Q: What does r²SCAN+rVV10 give for trigonal WSeS (space group P-3m1, trigonal) (at 600 K)?
A: The median speed (heat carriers along the best direction) is 2.4 km/s and the median lifetime (heat carriers along the best direction) is 24 ps.